First-principles data

At the SevenNet-0 (machine-learned potential) level, Ga₇FeN (I4mm, tetragonal) shows a largest normal-mode wavenumber at the simulation cell's Brillouin-zone center of 698.8 1/cm. At the v2-sregTM level, the (101̄0) face of WMoC (P3̄m1, trigonal) (10.5 Å film) shows a work function Φ of 3.93 eV. According to PBEsol, NiB₄ (R3̄m, rhombohedral) has a formation enthalpy of -0.06 eV atom⁻¹. At the SevenNet-0+D3(BJ) (machine-learned potential) level, a neutral aluminum-site vacancy (site 3 of 5) in Ga₃Al₅PAs₇ (Pm, monoclinic) (32-atom cell, from the pure elements) shows a formation energy E_f of 2.61 eV. At the r²SCAN+rVV10 level, Fe₂Co (P3̄m1, trigonal) shows a density of states within about 0.2 eV of the Fermi energy of 0.346 states/eV per atom, a spin polarization near the Fermi level of -24.81 % and a maximum atom-resolved spin moment of 2.947 μ_B. According to r2SCAN, ZrTa₂NbN₄ (P4mm, tetragonal) has an a of 3.110 Å and a lattice parameter c of 9.091 Å. According to DD-r²SCANH, a neutral O interstitial in FrLiWO4 (I-4) (28-atom cell) (remark: doubtful) has a calculated maximum gap around the Fermi energy of 5.677 eV. According to HSE06, Ru₂RhCo₂Al₅ (Pm, monoclinic) has a density of states within about 0.4 eV of the Fermi energy of 0.196 states/eV per atom. At the PBEsol+DMFT level, Sn substituting for Al in La3TiAlS7 (P63) (1 in 4) shows a highest long-lived on-site d-electron moment in the paramagnetic (PM) phase of 1.605 μ_B and a max. d-shell μ_inst of 2.016 μ_B. At the DD-PBE0 level, disodium hexatitanate (Na₂Ti₆O₁₃) (C2/m, monoclinic) shows a calculated maximum gap around the Fermi energy of 5.004 eV and a calculated electronic gap between occupied and empty levels of 5.004 eV. As measured, it has a band gap of 3.5 eV (powder). According to PBEsol, Zn substituting for Cu (next to 1 Co, 1 Cu and 6 Sn) in CoAu2Cu3Sn6 (P3m1) (1 in 9) has a density of states within about 0.4 eV of the Fermi energy of 0.438 states/eV per atom. According to r2SCAN, a neutral lanthanum-on-platinum antisite defect (4-fold site) in La₂RuPt₃As₄ (P4̄m2, tetragonal) (30-atom cell) has a density of states within about 0.4 eV of the Fermi energy of 0.417 states/eV per atom. According to MACE-MPA-0 (machine-learned potential), the (010) face of GeSiCSn (Pmm2, orthorhombic) (16.9 Å film) has a surface energy per unit area of 0.89 J m-2. According to r²SCAN-L, a substitutional hafnium impurity at the calcium site in Ca₂Pt₇GaSi₃ (I4̄m2, tetragonal) (1 in 4) (remark: doubtful: it includes the strain energy of another functional's geometry) has an energy of substitution of 0.96 eV. At the r²SCAN+SOC level, PtPdAgAl (P4mm, tetragonal) shows a density of states within about 0.4 eV of the Fermi energy of 0.258 states/eV per atom. According to PBEsol, a (110) film of Y₈RuCu₂ (about 10 Å thick (on the ordered crystal's own axes), with La for the outermost Y) has a calculated VBM–CBM gap of 0.00 eV. According to r²SCAN+SOC, the (101̄0) face of MgPd₃Cu₂ (P3̄m1, trigonal) (3.7 Å film) (remark: doubtful) has a density of states within about 0.2 eV of the Fermi energy of 0.370 states/eV per atom. At the PBEsol level, Ag₂Al₆AsP₃Te₄ (Fmm2, orthorhombic) shows a hole effective mass (harmonic mean over directions) of 0.610 m₀ and a mixing energy relative to AgAl₃As₂Te₂ and AgAl₃P₂Te₂ in the P4̄m2 structure of 0.755 meV per atom. At the HSE06 level, MgW₂O₆ (Pmn2₁, orthorhombic) shows a density of states within about 0.4 eV of the Fermi energy of 0.268 states/eV per atom. According to r²SCAN+SOC, the (110) surface of WMoGe2Si2 (P4/mmm) (6.9 Å film) (remark: doubtful: it includes the strain energy of another functional's geometry) has a surface energy per unit area of 2.07 J m-2. According to RS-DDH, a neutral O interstitial in BaSrAl4O8 (Imm2) (28-atom cell) has a calculated maximum gap around the Fermi energy of 7.724 eV and a calculated electronic gap between occupied and empty levels of 7.724 eV. According to HSE06, the (101̄1) face of LiSnAs (R3̄m, rhombohedral) (14.4 Å film) has a calculated VBM–CBM gap of 0.71 eV. At the HSE06 level, the (001) face of GaAlP₂ (P2₁/m, monoclinic) (12.9 Å film) shows a VBM depth below vacuum of 5.40 eV. According to rVV10, a sheet of HfS2 (R-3m) (4 layers) has a conduction band minimum below the vacuum level of 5.37 eV.